compound, symmetry, system, functional, result, observed
Pb2SF2, "I4/mmm, tetragonal", (001) slab, r2SCAN+rVV10, IP 5.08 eV, -
Tl2MgO4, P4122, (110) surface, r2SCAN, surface energy per unit area 0.97 J/m2, -
Ni5Pt3, Immm, (112) surface, r2SCAN, surface energy per unit area 2.05 J/m2, -
YbCl2, P-3m1, -, HSE06+D3, formation energy -2.62 eV/atom, "YbCl2 (Pbca): formation enthalpy -191.1 kcal/mol, or -2.762 eV/atom (298 K)"